Calculated properties

With GGA-PBEsol, we obtain for Nb4GaC2 (P63/mmc) a density of 7.88 g/cm^3, a signed distance to the hull of all other phases (positive above) of 11 meV/atom and a density of states at the Fermi energy of 0.34 per eV per atom.
With r²SCAN, we obtain for Cs₄ZnO₃ (P2₁/c, monoclinic) a density of 5.05 g/cm^3, a signed distance to the hull of all other phases (positive above) of -24 meV/atom and a cohesive energy of 2.93 eV atom⁻¹.
Calculations on Lu₇HfNb₈C₁₆ (P-1, triclinic) with r²SCAN yield a density of 9.77 g/cm^3, a signed distance to the hull of all other phases (positive above) of -5 meV/atom, a cohesive energy of 7.27 eV atom⁻¹ and a density of states at the Fermi energy of 0.16 per eV per atom.
With r²SCAN, we obtain for SrCaMgP₂ (Cmc2₁, orthorhombic) a density of 2.85 g/cm^3, a signed distance to the hull of all other phases (positive above) of -16 meV/atom and a cohesive energy of 3.74 eV atom⁻¹.